* NiAsO2 (P1, triclinic), ferromagnetic: DFT (PBEsol) (remark: doubtful) volume 12.5 Å³ per atom
* Au2GeSe3 (Cc, monoclinic): PET-OMAD-S (machine-learned potential) Voigt–Reuss–Hill shear modulus 13.17 GPa, aggregate Young's modulus Y (VRH) 34.47 GPa, Poisson's ratio (Hill) 0.309, polycrystalline longitudinal sound velocity 2.406 km/s, transverse wave speed cT in a polycrystalline solid 1.266 km/s, Debye temperature from elastic constants 146.7 K
* Zn2Si2P3Sb (C2, monoclinic), keeping the Zn2Si2P3As lattice: M05 calculated Eg 2.28 eV
* Ti2Rh (I4/mmm, tetragonal), uniaxial [001] strain of +3%: DFT (r2SCAN) density of states within about 0.2 eV of the Fermi energy 0.430 states/eV per atom, average Fermi velocity 4.469 10⁵ m/s, E(ε) − E(0) 7.054 meV per atom, longitudinal stress in uniaxial tension (+) or compression (−) 4.870 GPa
* V3Rh2Pt (P4/mmm, tetragonal): DFT (PBEsol) lowest zone-centre optic mode frequency (negative when imaginary) 82.48 cm-1
* NaInPH (P63mc, hexagonal): PET-MAD-S 1.6 (machine-learned potential) K0 32 GPa
* Na2LiCa6N3Se3 (C2/m), +3% biaxial strain in the (100) plane: PET-MAD-S 1.6+D3(BJ) (machine-learned potential) volume 20.2 Å³ per atom
* NbTi2SSe5 (P3m1, trigonal): r2SCAN+rVV10 volume 21.6 Å³ per atom
* AuAlTe2 (I-42d, tetragonal): optPBE-vdW Voigt–Reuss–Hill shear modulus 17.32 GPa, aggregate Young's modulus Y (VRH) 46.36 GPa, elastic stiffness c11 63.01 GPa, elastic stiffness c12 39.99 GPa, elastic stiffness c13 40.68 GPa, elastic stiffness c33 60.23 GPa
* Al2GaN2As (I4mm): hybrid DFT (HSE06) (remark: doubtful: it includes the strain energy of another functional's geometry) formation energy -0.21 eV atom⁻¹
* KAgHgS2 (C2/m, monoclinic): GW (G0W0@HSE06) calculated direct gap Eg,dir 1.511 eV
* Hf4Zr2InBi2 (Amm2): DFT (PBEsol) density of states within about 0.2 eV of the Fermi energy 0.379 states/eV per atom, Voigt–Reuss–Hill shear modulus 44.62 GPa, aggregate Young's modulus Y (VRH) 118.3 GPa, Poisson's ratio (Hill) 0.326, polycrystalline longitudinal sound velocity 3.842 km/s, transverse wave speed cT in a polycrystalline solid 1.951 km/s
* K2InScI6 (R3, rhombohedral): DFT (PBEsol) volume 42.6 Å³ per atom
* In3Au2Co2Sb3 (P3m1, trigonal): hybrid DFT (HSE06) (remark: without LO-TO splitting) highest Γ-point phonon frequency 223 cm-1
* SrVMnP2 (I-4m2, tetragonal): rVV10 (remark: doubtful) formation energy -0.79 eV atom⁻¹
* Li4SiGeS6 (P1, triclinic): DFT (PBEsol) formation energy -0.99 eV atom⁻¹
* CdSnGePAs (P1, triclinic): RPA@r2SCAN formation energy -0.03 eV atom⁻¹
* BaGe2Te3 (P-3m1, trigonal), keeping the BaSn2Te3 lattice: hybrid DFT (HSE06) calculated Eg 1.34 eV
* Sr4In2Ag6Sn3Ge5 (Fmm2, orthorhombic): hybrid DFT (HSE06) formation energy -0.33 eV atom⁻¹
* Ca2Zr2N5 (P4/mmm, tetragonal): SG4 density of states within about 0.2 eV of the Fermi energy 0.512 states/eV per atom
* HfZrGe2O8 (Cm, monoclinic): DFT (PBEsol) (remark: doubtful) directionally averaged hole effective mass (harmonic mean) 2.301 m0
* Sc2Se3 (Fddd), -1.5% uniaxial strain along [001]: hybrid DFT (HSE06) calculated direct gap Eg,dir 1.384 eV; vs measured: unstrained Sc2Se3 (Fddd): band gap 2.13 eV
* Nb3Ag2 (P63/mmc): revTPSS (remark: doubtful: it includes the strain energy of another functional's geometry) formation energy 0.88 eV atom⁻¹
* orthorhombic PdGe, external pressure of 7.5 GPa: PBEsol+DMFT largest screened d-shell local moment in the paramagnetic phase 0.024 Bohr magnetons, largest instantaneous d-shell magnetic moment 0.779 Bohr magnetons, quasiparticle mass enhancement 1.014